Formula	System	Method	Remark	Result
amorphous phase of GeSe	reaction Ge-Ge + NH3 → Ge-NH2 + H-Ge of one molecule with one Ge-Ge bond, at one 2.5 Å bond picked for a low transition state and for a low product, with the attacked Ge bonded to 3 Se and 1 Ge, and the leaving Ge to 4 Ge at angles of 82°, 107° and 112° to the bond, in the product	r²SCAN+rVV10	a learned potential made the glass	Bader charge on the attacked Ge atom 1.29 e; q_Bader(leaving Ge) 0.40 e; Bader charge on the N atom of the molecule -1.37 e; QTAIM charge of the transferred H atom -0.31 e
amorphous phase of GeO2	reaction Ge-O + CH3OH → Ge-OCH3 + H-O of one molecule with one Ge-O bond, at one 1.77 Å bond picked for a low transition state, with the attacked Ge bonded to 4 O, and the leaving O to 2 Ge at an angle of 124° to the bond, before the molecule comes	r²SCAN+rVV10	a learned potential made the glass	Bader charge on the attacked Ge atom 2.50 e; q_Bader(leaving O) -1.25 e
amorphous phase of GeSe2	reaction Ge-Se + NH3 → Ge-NH2 + H-Se of one molecule with one Ge-Se bond, at one 2.4 Å bond picked as typical, with the attacked Ge bonded to 4 Se, and the leaving Se to 2 Ge at an angle of 101° to the bond, in the product	r²SCAN+rVV10	a learned potential made the glass	Bader charge on the attacked Ge atom 1.30 e; q_Bader(leaving Se) -0.24 e; Bader charge on the N atom of the molecule -1.34 e; QTAIM charge of the transferred H atom -0.02 e